Calculations on SnPbHf2O6 (space group R3m, no. 160) with DFT (r2SCAN) yield a highest phonon frequency at q = 0 for the cell used in the calculation of 807.8 cm⁻¹ and a PbHfO3–SnHfO3 mixing energy (R3c endmembers as reference) of 2.575 meV/atom.